| Compound | Functional | Result |
|---|---|---|
| ML GaTe on a Pt(110) electrode | r²SCAN+rVV10 | Wad (unrelaxed) 1.45 J m-2; vertical distance between the monolayer and the surface 2.31 Å; WF of the contact 5.29 eV; change in E_vac after adding the 2D layer -0.890 eV |
| Hg0.125Zn0.875S0.125Se0.875/ZnS0.125Se0.875 heterostructure, (001) orientation, at the in-plane lattice constant of GaAs | HSE06 + SOC | ΔEc (ZnS0.125Se0.875 relative to Hg0.125Zn0.875S0.125Se0.875) 0.317 eV; ΔEv (Hg0.125Zn0.875S0.125Se0.875 relative to ZnS0.125Se0.875) 0.118 eV; calculated bandgap of Hg0.125Zn0.875S0.125Se0.875 1.93 eV; calculated bandgap of ZnS0.125Se0.875 2.36 eV |
| ML GaSe on a Ni(111) electrode | r²SCAN+rVV10 | Wad (unrelaxed) 0.932 J m-2; vertical distance between the monolayer and the surface 2.24 Å; WF of the contact 4.97 eV; change in E_vac after adding the 2D layer -0.751 eV |
| P63/mmc V2AlC(0001) deposited on P-3m1 Sb2Te(0001) | r²SCAN+rVV10 | interfacial work of separation 2.01 J m-2; shortest nearest-neighbor distance across the interface 2.54 Å; contact potential difference V_CPD 0.567 eV |